Calculated properties

| formula | space group | case | theory | result |
|---|---|---|---|---|
| 2H-MoS2 | P63/mmc | Cl on S's site next to O on S's site, 2H polytype, at the measured lattice, charge 0, Cs symmetry, local vibrational mode: the 2nd highest of 3 | DFT-r2SCAN | fraction of the mode's kinetic energy localized on the defect's O atom 0.84; greater of the fractional contributions to the mode kinetic energy from the 2 Mo neighbours 2.06 Å away from the O of the defect 0.05; mode KE fraction on one Mo at 2.06 Å from defect O (lower of 2 values) 0.05; inclination to the c axis of the motion of the oxygen atom in the defect 56 deg |
| zinc-blende SiGe | F-43m | vacancy of Ge next to interstitial O, an ordered alloy, charge 0, C2v symmetry, local vibrational mode: the highest of 5, an asymmetric Si-O-Si stretch | DFT-r2SCAN | fraction of the mode's kinetic energy localized on the defect's O atom 0.78; greater of the fractional contributions to the mode kinetic energy from the 2 Si neighbours 1.69 Å away from the O of the defect 0.11; mode KE fraction on one Si at 1.69 Å from defect O (lower of 2 values) 0.11; displacement angle θ relative to ⟨110⟩ (defect O) 0 deg |